DFT results

[r2SCAN] non-crystalline InGaZnO4 formed by cooling at 3 kelvin per picosecond, Zn atom (neighbours O at 1.92, 2.13 and 2.14 Å; H at 1.64 Å; nearest metal In at 2.95 Å; 1.64 Å from the defect) at an O vacancy holding one H (charge +1; as H on metal; the missing O was bonded to 1 In, 1 Ga and 2 Zn; nearest metals Zn at 1.8 Å, In at 2.2 Å, Zn at 2.3 Å, Zn at 3.0 Å and Ga at 3.1 Å) (remark: not checked against measurements; a learned potential made the glass; without the cell's charged background, about 0.2 eV higher per unit of positive charge; with the core hole its sign may differ): ΔEB(Zn 1s, initial state) with respect to the pristine-film Zn average = 0.71 eV, initial-state ΔBE(Zn 1s) vs. the same atom without the defect = 0.41 eV